Computed values

We ran DFT (r2SCAN) on the Cr-Rh-Ir compound Cr2RhIr (space group Cmmm) and found that its closest Cr–Ir contact distance is 2.66 angstrom and its closest Cr–Rh contact distance is 2.66 angstrom.